Relaxed structures from a DFT study of these cases:
- an O vacancy with added H near the interface of SiO2 on the polar faces of GaN
- an O vacancy near the interface of SiO2 on the polar faces of GaN

They can include metastable forms and reference structures, such as a clean host or a free molecule. Learned potentials proposed many of the starting structures, and made any amorphous part.

A periodic cell (Ga79H7N75O72Si33, net moment 1 μB), relaxed in r2SCAN:
266
Lattice="11.4786 0 0 -0.4415 11.4701 0 0.483 -0.349 25.1699" pbc="T T T"
N 2.296 8.854 0.368
N 8.473 7.23 0.502
N 4.587 11.135 0.589
N 9.393 4.205 0.679
N 6.262 4.905 0.709
N 3.243 5.779 0.661
N 0.118 6.503 0.694
N 5.424 8.034 0.689
N 1.893 0.494 0.823
N 1.02 3.498 0.822
N 10.713 9.595 0.81
N 7.724 10.376 0.822
N 10.315 1.21 0.879
N 7.203 1.943 0.868
N 4.127 2.751 0.949
Ga 4.057 9.377 1.215
Ga 8.032 5.451 1.271
Ga 1.863 7.094 1.259
Ga 10.268 7.767 1.269
Ga 1.028 10.123 1.312
Ga 6.76 0.136 1.385
Ga 3.717 0.913 1.361
Ga 8.982 2.452 1.431
Ga 2.771 4.007 1.426
Ga 11.129 4.762 1.359
Ga 5.026 6.211 1.382
Ga 7.233 8.577 1.35
Ga 0.56 1.729 1.497
Ga 5.897 3.208 1.514
Ga 9.457 10.917 1.491
N 8.063 5.512 3.241
N 1.903 7.062 3.219
N 10.256 7.793 3.235
N 4.091 9.332 3.191
N 6.755 0.137 3.327
N 3.681 0.91 3.316
N 2.771 4.001 3.341
N 11.151 4.741 3.302
N 4.991 6.27 3.294
N 7.196 8.553 3.274
N 1.028 10.088 3.256
N 0.586 1.696 3.404
N 8.956 2.454 3.371
N 5.876 3.211 3.416
N 9.421 10.864 3.402
Ga 0.124 6.537 3.912
Ga 8.514 7.274 3.949
Ga 5.416 8.067 3.926
Ga 2.349 8.832 3.93
Ga 1.915 0.395 3.97
Ga 10.291 1.187 4.031
Ga 7.195 1.917 4.013
Ga 4.092 2.699 4.003
Ga 1.003 3.492 3.998
Ga 9.381 4.254 3.968
Ga 6.323 5.011 3.991
Ga 3.218 5.788 3.952
Ga 10.746 9.56 3.952
Ga 7.64 10.336 3.982
Ga 4.546 11.096 3.961
N 1.899 0.388 5.906
N 7.178 1.924 5.935
N 4.082 2.702 5.937
N 1.003 3.471 5.917
N 9.376 4.253 5.905
N 6.309 5.012 5.92
N 3.233 5.772 5.88
N 0.133 6.53 5.865
N 8.51 7.284 5.894
N 5.43 8.057 5.874
N 2.353 8.835 5.87
N 10.753 9.565 5.889
N 7.64 10.331 5.918
N 4.549 11.097 5.902
N 10.291 1.172 5.961
Ga 8.943 2.459 6.549
Ga 11.154 4.739 6.542
Ga 1.913 7.049 6.516
Ga 10.276 7.799 6.547
Ga 6.755 0.135 6.58
Ga 3.658 0.897 6.566
Ga 0.601 1.679 6.577
Ga 5.862 3.224 6.567
Ga 2.756 4.003 6.566
Ga 8.058 5.516 6.605
Ga 4.988 6.284 6.585
Ga 7.188 8.554 6.583
Ga 4.116 9.317 6.577
Ga 1.024 10.086 6.587
Ga 9.42 10.826 6.557
N 1.936 7.048 8.428
N 6.766 0.135 8.516
N 3.65 0.895 8.5
N 0.611 1.668 8.52
N 8.926 2.453 8.465
N 5.848 3.23 8.5
N 2.724 4.007 8.493
N 11.146 4.716 8.473
N 4.992 6.277 8.528
N 10.268 7.797 8.487
N 7.197 8.556 8.528
N 4.134 9.31 8.512
N 1.027 10.088 8.543
N 9.443 10.81 8.492
N 8.037 5.507 8.556
Ga 10.272 1.171 9.028
Ga 0.17 6.525 9.013
Ga 7.164 1.941 9.141
Ga 4.054 2.719 9.073
Ga 9.377 4.22 9.144
Ga 1.917 0.389 9.236
Ga 0.982 3.458 9.198
Ga 3.222 5.774 9.186
Ga 8.51 7.287 9.209
Ga 2.369 8.8 9.18
Ga 10.762 9.542 9.217
Ga 7.676 10.338 9.172
Ga 4.545 11.099 9.163
Ga 6.262 4.99 9.254
Ga 5.445 8.044 9.253
N 10.237 1.178 10.901
N 0.228 6.512 10.874
N 3.988 2.752 10.951
N 7.136 1.954 11.08
N 9.362 4.2 11.077
N 3.233 5.757 11.101
N 2.39 8.792 11.084
N 7.743 10.362 11.11
N 4.546 11.138 11.093
N 0.905 3.423 11.211
N 8.522 7.264 11.18
N 5.495 8.037 11.209
N 10.796 9.485 11.242
N 1.931 0.396 11.282
N 6.219 4.948 11.258
Ga 11.113 4.838 11.616
Ga 6.781 0.145 11.687
Ga 3.769 1.018 11.721
Ga 0.442 1.559 11.707
Ga 8.923 2.408 11.678
Ga 5.723 3.11 11.728
Ga 10.358 7.597 11.669
Ga 9.537 10.895 11.686
Ga 2.728 3.998 11.796
Ga 8.018 5.447 11.773
Ga 1.913 7.018 11.782
Ga 7.25 8.608 11.874
Ga 4.13 9.338 11.88
Ga 1.126 10.005 11.912
Ga 4.922 6.292 11.956
O 10.642 6.02 13.078
O 10.951 0.311 13.196
O 4.894 2.035 13.205
H 2.724 3.935 13.32
H 1.695 6.902 13.288
O 6.705 -0.087 13.45
O 8.961 2.006 13.448
O 8.179 5.304 13.567
O 7.424 8.964 13.664
O 1.413 9.736 13.682
O 4.786 6.369 13.796
Si 9.824 0.92 14.265
Si 9.601 5.569 14.252
Si 7.079 10.375 14.391
Si 4.958 2.395 14.807
O 8.501 11.124 14.792
O 6.054 3.613 14.892
Si 2.361 9.477 14.944
O 10.111 4.245 15.006
O 3.129 8.055 14.991
O 3.502 10.643 15.003
Si 3.922 6.657 15.128
O 3.499 2.877 15.312
O 2.816 5.461 15.331
O 9.612 6.819 15.29
O 10.584 1.665 15.486
O 0.967 3.495 15.682
O 6.087 10.222 15.685
O 5.417 1.179 15.762
Si 10.883 3.191 15.948
Si 2.49 3.99 15.908
Si 4.727 11.055 15.979
O 7.367 5.805 16.059
Si 6.774 4.277 16.181
O 1.494 9.571 16.304
Si 8.507 6.921 16.449
O 4.783 6.741 16.554
O 7.9 3.255 16.724
O 8.153 8.494 16.676
O 10.453 9.879 16.874
O 5.628 4.398 17.331
O 10.35 3.322 17.497
O 2.644 4.044 17.498
Si 0.454 9.583 17.498
Si 8.975 9.633 17.496
O 4.265 10.754 17.509
O 8.046 10.943 17.712
Si 5.257 5.89 17.867
O 9.102 6.456 17.887
Si 8.818 3.172 18.062
O 0.472 8.148 18.284
O 0.883 10.765 18.548
O 6.582 6.391 18.722
O 8.563 1.793 18.856
Si 2.719 4.818 18.888
O 4.042 5.761 18.929
Si 4.862 -0.219 19.034
Si 7.978 0.299 19.023
O 9.339 9.174 19.022
O 8.355 4.334 19.109
O 1.417 5.754 19.133
Si 8.123 5.941 19.072
O 6.389 0.269 19.218
O 3.946 1.105 19.271
Si 0.969 7.254 19.536
O 2.815 3.612 19.947
O 4.011 10.009 20.04
Si 1.175 -0.201 20.082
O 2.279 7.967 20.166
Si 3.098 2.064 20.27
O 1.643 1.325 20.357
Si 9.407 10.083 20.366
O 8.125 11.058 20.369
O 8.598 6.585 20.479
O 10.673 11.074 20.509
O 11.241 7.107 20.64
Si 2.843 9.281 20.912
O 1.637 10.345 21.056
Si 9.779 7.348 21.279
O 9.468 8.925 21.485
O 3.983 2.221 21.62
O 5.308 0.054 22.369
O 3.169 8.749 22.448
Si 4.823 1.521 22.782
O 9.705 6.768 22.832
O 4.997 4.692 23.392
O 2.395 5.432 23.422
O 5.574 8.925 23.382
O 6.013 2.341 23.53
O 11.135 4.579 23.537
O 9.781 2.248 23.592
O 8.412 4.462 23.609
O 6.999 6.553 23.637
O 0.92 7.795 23.556
O 1.103 1.237 23.721
O 7.751 -0.282 23.764
O 8.235 8.629 23.817
Si 2.185 8.753 23.753
O 1.703 10.292 23.797
Ga 5.561 10.694 23.793
O 9.891 10.654 23.791
O 3.676 1.157 23.935
Ga 6.642 4.064 23.934
Ga 0.698 6.007 23.903
H 4.435 6.939 23.884
Si 8.567 7.051 23.939
Si 9.828 3.784 24.03
Ga 10.843 0.897 24.082
Si 3.808 5.426 24.088
Si 5.853 7.596 24.13
Si 2.317 0.356 24.243
Si 8.432 10.17 24.225
H 7.663 1.567 25.013
H 1.479 3.063 24.971
H 11.133 9.341 24.962
H 4.691 2.404 25.105

A periodic cell (Ga79H7N75O72Si33, net moment 1 μB), relaxed in r2SCAN:
266
Lattice="11.4786 0 0 -0.4415 11.4701 0 0.483 -0.349 25.1699" pbc="T T T"
N 2.287 8.854 0.39
N 8.468 7.236 0.516
N 4.591 11.125 0.599
N 9.371 4.208 0.697
N 6.239 4.913 0.721
N 3.208 5.735 0.681
N 0.111 6.498 0.704
N 5.417 8.038 0.682
N 10.704 9.589 0.832
N 7.72 10.381 0.841
N 1.883 0.474 0.859
N 10.307 1.208 0.912
N 7.197 1.947 0.891
N 0.984 3.472 0.878
N 4.12 2.713 1
Ga 1.882 7.062 1.223
Ga 4.066 9.358 1.198
Ga 8.006 5.461 1.261
Ga 4.973 6.224 1.334
Ga 10.258 7.758 1.263
Ga 7.198 8.574 1.329
Ga 1.024 10.1 1.324
Ga 6.754 0.135 1.384
Ga 3.719 0.882 1.37
Ga 8.973 2.456 1.439
Ga 2.756 3.984 1.435
Ga 11.112 4.761 1.361
Ga 0.551 1.708 1.527
Ga 5.886 3.214 1.51
Ga 9.448 10.91 1.501
N 1.893 7.054 3.226
N 10.247 7.788 3.247
N 4.082 9.327 3.205
N 6.746 0.134 3.343
N 3.672 0.893 3.344
N 11.138 4.736 3.32
N 8.051 5.51 3.25
N 4.976 6.266 3.289
N 7.185 8.551 3.279
N 1.018 10.077 3.28
N 0.576 1.682 3.439
N 8.947 2.451 3.391
N 5.867 3.207 3.429
N 2.758 3.982 3.372
N 9.412 10.857 3.422
Ga 3.209 5.779 3.933
Ga 0.119 6.534 3.899
Ga 8.501 7.273 3.935
Ga 5.404 8.056 3.908
Ga 2.344 8.816 3.922
Ga 1.908 0.381 3.976
Ga 10.278 1.181 4.035
Ga 7.183 1.915 4.008
Ga 4.082 2.689 3.998
Ga 0.992 3.485 4
Ga 9.367 4.255 3.963
Ga 6.305 5.013 3.972
Ga 10.736 9.55 3.95
Ga 7.628 10.328 3.974
Ga 4.54 11.083 3.961
N 1.891 0.381 5.927
N 7.169 1.919 5.946
N 0.991 3.465 5.932
N 9.365 4.249 5.915
N 6.299 5.008 5.922
N 3.224 5.766 5.885
N 0.123 6.526 5.875
N 8.5 7.28 5.899
N 5.42 8.052 5.886
N 2.346 8.829 5.887
N 10.743 9.56 5.903
N 7.63 10.326 5.929
N 4.542 11.09 5.925
N 10.279 1.166 5.979
N 4.074 2.695 5.95
Ga 8.933 2.456 6.542
Ga 11.142 4.735 6.531
Ga 1.903 7.039 6.501
Ga 10.266 7.792 6.536
Ga 6.751 0.131 6.571
Ga 3.649 0.894 6.556
Ga 0.59 1.675 6.569
Ga 5.854 3.221 6.554
Ga 2.747 3.997 6.552
Ga 8.047 5.513 6.591
Ga 4.978 6.275 6.566
Ga 7.181 8.548 6.568
Ga 4.108 9.31 6.569
Ga 1.013 10.079 6.577
Ga 9.409 10.82 6.551
N 1.926 7.04 8.431
N 6.761 0.133 8.528
N 3.642 0.897 8.509
N 0.604 1.664 8.527
N 8.917 2.449 8.47
N 5.842 3.224 8.503
N 2.717 4.006 8.496
N 11.137 4.711 8.476
N 4.986 6.268 8.533
N 10.259 7.793 8.492
N 7.193 8.552 8.536
N 4.124 9.309 8.545
N 9.431 10.806 8.501
N 8.029 5.505 8.557
N 1.014 10.086 8.555
Ga 10.265 1.169 9.02
Ga 0.157 6.516 9.001
Ga 7.16 1.943 9.136
Ga 4.047 2.724 9.065
Ga 9.369 4.216 9.132
Ga 2.333 8.788 9.143
Ga 4.543 11.125 9.128
Ga 1.906 0.391 9.229
Ga 0.974 3.456 9.185
Ga 6.261 4.98 9.239
Ga 3.212 5.768 9.177
Ga 8.508 7.279 9.2
Ga 5.457 8.021 9.207
Ga 10.745 9.537 9.21
Ga 7.67 10.335 9.173
N 10.231 1.177 10.899
N 0.222 6.515 10.868
N 3.985 2.752 10.951
N 7.123 1.947 11.085
N 9.354 4.198 11.072
N 3.225 5.76 11.102
N 2.371 8.79 11.092
N 7.737 10.359 11.123
N 4.533 11.142 11.112
N 0.9 3.425 11.21
N 8.507 7.263 11.18
N 5.482 8.043 11.231
N 1.927 0.399 11.289
N 6.214 4.948 11.253
N 10.79 9.479 11.251
Ga 4.125 9.332 11.485
Ga 11.104 4.835 11.606
Ga 6.796 0.151 11.71
Ga 3.747 1.04 11.744
Ga 0.434 1.568 11.702
Ga 8.919 2.408 11.672
Ga 5.718 3.111 11.728
Ga 10.347 7.588 11.671
Ga 9.535 10.899 11.684
Ga 2.717 3.993 11.794
Ga 8.014 5.442 11.77
Ga 1.892 6.992 11.788
Ga 7.268 8.61 11.894
Ga 1.095 10.025 11.92
Ga 4.912 6.258 11.961
O 10.63 6.03 13.06
O 10.95 0.306 13.193
O 4.885 2.021 13.208
H 2.731 3.934 13.318
H 1.68 6.926 13.297
O 8.93 1.974 13.435
O 6.636 -0.178 13.451
O 8.177 5.299 13.561
O 7.397 8.925 13.69
O 1.486 9.759 13.663
O 4.811 6.349 13.789
Si 9.601 5.565 14.244
Si 9.816 0.911 14.258
Si 7.065 10.344 14.413
Si 4.96 2.399 14.812
O 8.489 11.108 14.761
O 6.061 3.611 14.875
O 3.186 8.065 14.904
Si 2.392 9.474 14.949
O 10.127 4.23 14.964
O 3.539 10.633 14.995
Si 3.943 6.651 15.12
O 3.505 2.89 15.317
O 2.82 5.471 15.318
O 9.626 6.811 15.281
O 10.58 1.663 15.469
O 0.976 3.493 15.671
O 6.097 10.224 15.725
O 5.426 1.183 15.762
Si 10.889 3.19 15.933
Si 2.492 4.003 15.915
O 7.377 5.811 16.038
Si 4.735 11.063 16.007
Si 6.782 4.284 16.166
O 1.524 9.517 16.299
Si 8.52 6.921 16.443
O 4.793 6.756 16.54
O 7.907 3.261 16.705
O 8.179 8.499 16.656
O 10.493 9.854 16.863
O 5.629 4.411 17.305
O 10.354 3.333 17.474
O 2.637 4.074 17.5
Si 0.487 9.559 17.507
Si 9.011 9.626 17.49
O 4.239 10.778 17.522
O 8.101 10.95 17.687
Si 5.273 5.903 17.858
O 9.118 6.452 17.873
Si 8.824 3.177 18.049
O 0.503 8.134 18.302
O 0.927 10.755 18.529
O 6.603 6.401 18.695
O 8.578 1.795 18.833
Si 2.742 4.83 18.904
O 4.06 5.781 18.915
Si 8.013 0.293 19.004
O 9.358 9.161 19.01
Si 4.885 -0.219 19.06
O 8.359 4.338 19.091
Si 8.14 5.947 19.068
O 6.424 0.247 19.174
O 1.446 5.762 19.169
O 3.995 1.114 19.33
Si 0.99 7.258 19.578
O 2.874 3.618 19.943
Si 1.203 -0.191 20.061
O 4.046 10.001 20.051
O 2.284 7.993 20.209
O 1.636 1.351 20.296
Si 3.104 2.069 20.299
O 8.156 11.055 20.348
Si 9.432 10.071 20.357
O 8.614 6.589 20.467
O 10.701 11.059 20.471
O 11.248 7.097 20.654
Si 2.87 9.305 20.947
O 1.684 10.399 21.053
Si 9.787 7.338 21.3
O 9.493 8.922 21.474
O 3.898 2.21 21.698
O 5.387 0.111 22.346
O 3.197 8.812 22.485
Si 4.813 1.526 22.821
O 9.694 6.752 22.836
O 5.028 4.882 23.355
O 2.392 5.496 23.374
O 5.737 8.976 23.377
O 9.788 2.25 23.61
O 5.947 2.407 23.573
O 8.39 4.444 23.613
O 11.117 4.581 23.559
O 0.919 7.793 23.559
O 7.019 6.6 23.655
O 7.788 -0.22 23.806
O 1.134 1.249 23.755
Si 2.19 8.737 23.777
O 8.354 8.67 23.819
O 1.65 10.266 23.831
Ga 5.603 10.712 23.776
O 9.92 10.689 23.814
Ga 6.601 4.146 23.923
Ga 0.714 5.995 23.9
H 4.437 6.999 23.854
Si 8.563 7.088 23.947
O 3.718 1.04 23.976
Si 9.807 3.789 24.041
Ga 10.867 0.923 24.11
Si 3.619 4.804 24.108
Si 5.749 7.572 24.076
Si 8.457 10.203 24.241
Si 2.315 0.321 24.276
H 7.664 1.575 25.035
H 1.479 3.032 25.027
H 11.131 9.342 24.983
H 4.66 2.393 25.153

A periodic cell (Ga79H7N75O72Si33, net moment 1 μB), relaxed in r2SCAN:
266
Lattice="11.4786 0 0 -0.4415 11.4701 0 0.483 -0.349 25.1699" pbc="T T T"
N 2.307 8.842 0.439
N 8.501 7.241 0.527
N 4.589 11.114 0.604
N 9.367 4.193 0.688
N 6.237 4.914 0.721
N 3.235 5.793 0.687
N 0.122 6.478 0.72
N 1.884 0.46 0.845
N 1.009 3.481 0.842
N 5.467 8.035 0.76
N 10.72 9.576 0.837
N 10.322 1.205 0.907
N 7.191 1.939 0.881
N 4.105 2.744 0.947
N 7.738 10.384 0.852
Ga 4.082 9.351 1.225
Ga 3.716 0.899 1.335
Ga 8.012 5.455 1.254
Ga 1.873 7.074 1.279
Ga 10.281 7.746 1.272
Ga 1.041 10.093 1.327
Ga 6.754 0.128 1.379
Ga 8.973 2.443 1.43
Ga 2.763 4.033 1.401
Ga 11.113 4.742 1.361
Ga 4.998 6.226 1.38
Ga 7.241 8.581 1.366
Ga 0.574 1.717 1.498
Ga 5.88 3.212 1.498
Ga 9.471 10.909 1.503
N 8.06 5.511 3.248
N 4.095 9.327 3.227
N 6.755 0.133 3.341
N 3.682 0.905 3.32
N 2.771 3.998 3.344
N 11.145 4.732 3.319
N 4.989 6.268 3.321
N 1.9 7.056 3.257
N 10.263 7.787 3.257
N 7.21 8.555 3.309
N 1.029 10.079 3.287
N 0.59 1.69 3.418
N 8.953 2.448 3.383
N 5.873 3.208 3.418
N 9.427 10.86 3.424
Ga 0.124 6.528 3.911
Ga 8.518 7.269 3.948
Ga 5.422 8.062 3.925
Ga 2.354 8.825 3.938
Ga 1.919 0.389 3.964
Ga 10.295 1.186 4.025
Ga 7.19 1.915 4.002
Ga 4.086 2.697 3.984
Ga 1.008 3.488 3.989
Ga 9.374 4.25 3.96
Ga 6.319 5.009 3.978
Ga 3.22 5.781 3.95
Ga 10.75 9.552 3.956
Ga 7.644 10.337 3.983
Ga 4.546 11.093 3.956
N 1.9 0.388 5.918
N 7.177 1.923 5.941
N 4.082 2.702 5.94
N 1.004 3.47 5.923
N 9.374 4.251 5.913
N 6.31 5.009 5.926
N 3.234 5.769 5.896
N 0.132 6.526 5.883
N 8.513 7.281 5.909
N 5.432 8.057 5.899
N 2.356 8.833 5.899
N 10.753 9.563 5.908
N 7.641 10.334 5.936
N 4.55 11.097 5.922
N 10.292 1.172 5.972
Ga 8.942 2.458 6.538
Ga 11.152 4.735 6.531
Ga 1.912 7.042 6.508
Ga 10.277 7.795 6.543
Ga 6.759 0.137 6.57
Ga 3.657 0.902 6.552
Ga 0.601 1.68 6.565
Ga 5.861 3.223 6.553
Ga 2.756 4 6.555
Ga 8.059 5.513 6.596
Ga 4.99 6.278 6.572
Ga 7.194 8.553 6.573
Ga 4.119 9.318 6.574
Ga 1.022 10.088 6.578
Ga 9.422 10.828 6.551
N 1.935 7.045 8.436
N 6.769 0.14 8.528
N 3.649 0.904 8.506
N 0.613 1.67 8.524
N 8.926 2.454 8.467
N 5.849 3.229 8.502
N 2.724 4.011 8.497
N 11.146 4.715 8.477
N 4.995 6.273 8.537
N 10.269 7.798 8.496
N 7.204 8.558 8.54
N 4.134 9.316 8.549
N 9.441 10.813 8.501
N 8.038 5.508 8.561
N 1.023 10.093 8.556
Ga 10.274 1.175 9.019
Ga 0.166 6.52 9.005
Ga 7.169 1.949 9.134
Ga 4.055 2.729 9.066
Ga 9.378 4.22 9.134
Ga 2.342 8.795 9.144
Ga 4.55 11.133 9.128
Ga 1.914 0.398 9.228
Ga 0.983 3.461 9.188
Ga 6.269 4.984 9.242
Ga 3.221 5.773 9.18
Ga 8.518 7.284 9.202
Ga 5.466 8.027 9.209
Ga 10.753 9.544 9.21
Ga 7.679 10.342 9.171
N 10.239 1.184 10.898
N 0.23 6.52 10.871
N 3.992 2.759 10.951
N 7.13 1.955 11.084
N 9.362 4.205 11.075
N 3.232 5.766 11.104
N 2.38 8.797 11.093
N 7.745 10.367 11.12
N 4.539 11.151 11.111
N 0.907 3.431 11.213
N 8.515 7.269 11.181
N 5.49 8.05 11.232
N 1.934 0.406 11.289
N 6.221 4.955 11.257
N 10.796 9.486 11.25
Ga 4.133 9.341 11.486
Ga 11.111 4.842 11.611
Ga 6.804 0.159 11.705
Ga 3.754 1.047 11.744
Ga 0.44 1.574 11.705
Ga 8.926 2.414 11.672
Ga 5.725 3.118 11.728
Ga 10.355 7.595 11.674
Ga 9.543 10.906 11.684
Ga 2.725 4 11.797
Ga 8.022 5.448 11.773
Ga 1.9 6.998 11.79
Ga 7.277 8.617 11.891
Ga 1.101 10.032 11.916
Ga 4.918 6.267 11.965
O 10.636 6.04 13.064
O 10.96 0.318 13.193
O 4.888 2.035 13.208
H 2.739 3.943 13.321
H 1.689 6.929 13.299
O 6.646 -0.168 13.446
O 8.937 1.984 13.435
O 8.183 5.309 13.565
O 7.411 8.934 13.686
O 1.476 9.757 13.659
O 4.806 6.371 13.792
Si 9.606 5.576 14.249
Si 9.824 0.921 14.259
Si 7.074 10.352 14.407
Si 4.963 2.413 14.812
O 8.496 11.118 14.758
O 6.061 3.627 14.877
O 3.171 8.072 14.925
Si 2.389 9.488 14.944
O 10.135 4.239 14.965
O 3.547 10.639 14.96
Si 3.941 6.664 15.127
O 3.51 2.898 15.327
O 2.827 5.477 15.329
O 9.63 6.818 15.288
O 10.585 1.673 15.472
O 5.436 1.19 15.748
O 0.981 3.501 15.68
O 6.101 10.228 15.712
Si 10.894 3.199 15.937
Si 2.497 4.011 15.928
O 7.379 5.823 16.042
Si 4.739 11.07 15.98
Si 6.782 4.297 16.17
O 1.524 9.569 16.294
Si 8.522 6.931 16.448
O 4.798 6.771 16.543
O 7.907 3.273 16.708
O 8.174 8.507 16.657
O 10.48 9.869 16.842
O 5.629 4.425 17.309
O 10.354 3.344 17.476
O 2.636 4.083 17.515
Si 0.473 9.576 17.491
Si 9.004 9.643 17.482
O 4.23 10.788 17.49
O 8.086 10.962 17.679
Si 5.276 5.918 17.862
O 9.119 6.466 17.88
Si 8.824 3.189 18.052
O 0.495 8.136 18.257
O 0.892 10.76 18.532
O 6.605 6.414 18.701
O 8.579 1.804 18.831
Si 2.745 4.849 18.914
O 4.062 5.802 18.918
Si 4.862 -0.18 19.019
Si 7.994 0.309 18.991
O 9.364 9.187 19.003
O 6.402 0.285 19.145
O 8.36 4.349 19.095
Si 8.142 5.959 19.075
O 1.453 5.787 19.178
O 3.966 1.153 19.261
Si 0.979 7.287 19.553
O 2.889 3.647 19.966
O 4.014 10.055 20.019
Si 1.169 -0.155 20.053
O 1.609 1.39 20.249
O 2.256 8.052 20.181
Si 3.09 2.081 20.273
O 8.122 11.059 20.336
Si 9.412 10.093 20.354
O 8.611 6.599 20.477
O 10.67 11.096 20.477
O 11.236 7.136 20.626
Si 2.844 9.364 20.922
O 1.66 10.459 21.056
Si 9.786 7.36 21.297
O 9.473 8.943 21.471
O 3.892 2.135 21.668
O 5.402 0.058 22.353
O 3.2 8.872 22.44
Si 4.8 1.472 22.806
O 9.723 6.786 22.838
O 4.97 4.872 23.35
O 11.031 4.573 23.52
O 1.049 7.62 23.512
O 5.57 8.827 23.469
O 9.775 2.199 23.618
O 5.887 2.406 23.562
O 8.341 4.348 23.587
O 2.292 4.87 23.631
O 1.134 1.158 23.707
O 7.096 6.541 23.685
H 3.487 6.97 23.719
O 7.738 -0.289 23.802
Si 2.256 8.643 23.771
O 8.29 8.662 23.821
Ga 5.564 10.61 23.777
O 9.903 10.661 23.816
Ga 6.553 4.143 23.918
Ga 0.762 5.846 23.924
O 1.633 10.156 23.876
O 3.705 0.97 23.955
Si 9.767 3.744 24.027
Si 8.611 7.101 23.963
Ga 10.875 0.891 24.105
Si 3.696 5.521 24.052
Si 5.799 7.438 24.173
Si 2.307 0.237 24.254
Si 8.444 10.187 24.253
H 7.657 1.569 25.025
H 1.507 3.097 24.986
H 11.151 9.338 24.989
H 4.695 2.414 25.101
